Q: What does r²SCAN+SOC give for a neutral gold-on-germanium antisite defect (site 2 of 3) in tetragonal Ca2Ir3AuGe4 (space group P-4m2, #115) (supercell size: 30 atoms, reference: pure elements) (remark: doubtful: it includes the strain energy of another functional's geometry)?
A: The formation energy E_f is 1.32 eV.

Q: What does DFT (PBEsol) give for a neutral gallium-site vacancy in cubic YGaF6 (space group Fm-3m, #225) (supercell size: 32 atoms, reference: pure elements)?
A: The formation energy E_f is 15.13 eV.